Simulation summary

ordered K0.6Na0.4I(100) surface [Immm, #71], film 9.5 angstroms in thickness by HSE -> calculated Eg^dir 4.284 eV
Si4CGe3 [I-42m], B substituting for C, 1 in 8 by r²SCAN (remark: doubtful) -> substitutional energy 0.02 eV
full-Heusler InNi2Sc, Lu substituting for Sc, sublattice concentration 1/8 by LDA -> electronic DOS in a window of about ±0.4 eV centered on the Fermi energy 0.678 states/eV per atom
Fe4Ge2Sc3Si2 [Immm, #71], neutral vacant Sc site (6-fold site), 33-atom simulation cell by r²SCAN (remark: not the ground state) -> average outward displacement of the defect's nearest neighbors -0.065 angstrom, largest host-atom relaxation distance 0.080 angstrom
ZrTi2SnSe8 [C2/m], sheet, 2 layers by MGGAC (remark: doubtful: the cells may differ in a second way, such as a distortion that only some of them made, so their differences needn't come from the stated change) -> electronic DOS in a window of about ±0.2 eV centered on the Fermi energy 0.066 states/eV per atom
CaMn2NP(100) surface [Cmcm, #63], film 7.1 angstroms in thickness by r²SCAN (remark: doubtful) -> electron spin polarization in an energy window around EF 0.61 %
Ga2Al2AsSb3 [Pm], Te substituting for As (next to 1 Al and 3 Ga), 1 in 4 by HSE (remark: doubtful: it includes the strain energy of another functional's geometry) -> substitutional energy 0.95 eV
BaRh4Sn6(001) surface [I-42m, #121], film 14.4 angstroms in thickness by LDA -> electronic DOS in a window of about ±0.2 eV centered on the Fermi energy 0.490 states/eV per atom